[r²SCAN+rVV10] trigonal BaMnP₂S₈ (space group P3̄): volume = 21.0 Å^3/atom
[r2SCAN] trigonal ordered In₀.₅Al₀.₅P₀.₅Sb₀.₅ (space group P3m1): volume = 27.4 Å^3/atom
[revTPSS] orthorhombic Ge₂O₆Ti (space group C222): volume = 17.8 Å^3/atom
[PBEsol] InVSe2 (space group P-6m2): volume = 20.9 Å^3/atom
[MACE-MPA-0 (machine-learned potential)] AuCuIn4 (space group P4/mmm): volume = 23.5 Å^3/atom
[PBEsol] monoclinic ordered AlTa₀.₅Nb₀.₅O₄ (space group Cm): volume = 11.8 Å^3/atom
[r²SCAN+rVV10] Hf3Ti3CoSb2 (space group P-62m): volume = 18.8 Å^3/atom
[HISS] RbKPtTe2 (space group Imm2): volume = 34.1 Å^3/atom
[r2SCAN] monoclinic Cs₂SbTl (space group P2₁/m): volume = 50.0 Å^3/atom
[PBEsol] CaMg2Cu2 (space group I4/mmm): volume = 20.1 Å^3/atom
[HISS] orthorhombic AgAuK₂S₂ (space group Amm2): volume = 25.8 Å^3/atom
[PET-OMat-S (machine-learned potential)] orthorhombic AgW₇ (space group Cmmm): volume = 16.3 Å^3/atom
[r2SCAN] BaCaCdPAs (space group Cmc21): volume = 27.7 Å^3/atom
[PBEsol] tetragonal ScV₂ (space group I4/mmm): volume = 16.2 Å^3/atom
[SCAN] rhombohedral ordered NaTa₀.₅Nb₀.₅O₃ (space group R3): volume = 11.9 Å^3/atom
[PET-OMat-S (machine-learned potential)] cubic CrMnNb₂ (space group Fm3̄m): volume = 14.7 Å^3/atom